With r²SCAN molecular dynamics, we obtain for the recoil ejection of SiI from the surface of Si(111), with one H on each top Si atom, then modified (H replaced by I: 5.2 per nm²) (kick along the outward normal to the group SiI as a whole, which has 3 Si-Si bonds to the surface and whose Si lies 2.45 Å below the highest atom, 1.15 nm² cell at 0 K, one trajectory after a recoil of 29.17 eV, the departing fragment being the kicked atoms with any ligands that hung on them, less any that have broken away) a sphere-projected magnetic moment of the leaving fragment at 64.91 fs of 0.13 μB, a sphere-projected magnetic moment of the leaving fragment at 74.87 fs of 0.07 μB and a sphere-projected magnetic moment of the leaving fragment at 124.79 fs of 0.50 μB.